Q: What does r²SCAN give for AlCoO3 (Pm-3m)?
A: The density of states N(E) averaged over approximately EF ± 0.2 eV is 0.250 states/eV per atom and the largest local spin magnetic moment μ_spin is 0.014 μ_B.

Q: What does HSE06@PBE give for ordered Rb0.5Li0.5TaO3 (R3m)?
A: The calculated band-gap energy is 4.4 eV.

Task: estimate the SevenNet-0 (machine-learned potential) result for LiFeS2 (P-3m1).
Answer: V/N 14 A^3/atom

Task: estimate the GFN1-xTB (tight binding) result for SiSn (P63mc) (+0.5% biaxial strain in the (0001) plane).
Answer: V/N 28 A^3/atom

Task: estimate the GGA-PBE result for rock-salt RbBr (Fm-3m).
Answer: electron effective mass 0.39 m0

Q: What does r²SCAN give for ordered In0.75Ga0.25P (Cm) (ε_biax = -0.75% in the (001) plane)?
A: The hole effective mass mh* harmonically averaged over directions is 0.211 m0.

Q: What does GGA-PBE give for ordered AlP0.5Sb0.5 (R3m) (with the lattice vectors of Al2AsSb)?
A: The frequency of the lowest Γ-point optical mode (negative values denote imaginary frequencies) is 80.30 cm-1.

Q: What does GFN1-xTB (tight binding) give for AlB5N6 (Amm2) (under 2 GPa pressure) (remark: doubtful)?
A: The hole effective mass mh* harmonically averaged over directions is 1.802 m0.

Task: estimate the GGA-PBEsol result for ordered Si1.5Ge1.5N4 (Pm) (ε_biax = +1.5% in the (010) plane).
Answer: lattice parameter along the a axis 7.962 Å, lattice parameter b 2.987 Å, c-axis length 7.990 Å, density 4.166 g cm⁻³, mean NN distance 1.782 Å and minimum first-shell coordination distance d_min of Si 1.744 Å

Q: What does GGA-PBE give for M'-YTaO4 (ε_[100] = +0.8%, uniaxial)?
A: The hole effective mass mh* harmonically averaged over directions is 2.071 m0, the energy difference ΔE with respect to the unstrained lattice is 0.521 meV atom⁻¹ and the uniaxial stress (+ tensile, − compressive) is 1.790 GPa.

Task: estimate the PET-OMAD-S (machine-learned potential) result for Ga3Al3N5Sb (Cm).
Answer: frequency of the lowest Γ-point optical mode (negative values denote imaginary frequencies) 75.32 cm-1

Task: estimate the MACE-MPA-0 (machine-learned potential) result for Zn6Te5S (P31m).
Answer: V/N 28 A^3/atom

Q: What does GGA-PBEsol give for Ca2HfSnO6 (Fm-3m) (remark: doubtful)?
A: The hole effective mass mh* harmonically averaged over directions is 1.174 m0.

Task: estimate the DFT-LDA result for Cs2Ge2Br3I3 (Pmmm) (at 0.5 GPa).
Answer: V/N 34 A^3/atom

Q: What does r²SCAN give for HgSTe4 (Pmmn) (under 1.5 GPa pressure)?
A: The density is 7.229 g cm⁻³, the mean NN distance is 2.794 Å, the minimum first-shell coordination distance d_min of Hg is 2.935 Å, the longest Hg–X distance (X = first-shell neighbor) is 3.117 Å and the volume change is -13.99 %.

Task: estimate the GGA-PBE result for ordered PbGe0.5Si2.5 (Cmm2) (ε_[001] = -0.8%, uniaxial).
Answer: energy difference ΔE with respect to the unstrained lattice 0.350 meV atom⁻¹ and uniaxial stress (+ tensile, − compressive) -0.553 GPa